Computed values

- R-niobium(V) oxide, -3% uniaxial strain along [001]: r²SCAN+D3(BJ)-ATM average high-frequency dielectric constant 5.132, isotropically averaged refractive index n(λ → ∞) 2.265 [lab value: unstrained Nb2O5 (B, C2/c): refractive index 2.64 (at 632.8 nm)]